First-principles data

1. Rh2As (space group Fm-3m): LAK density of states within about 0.4 eV of the Fermi energy 0.354 states/eV per atom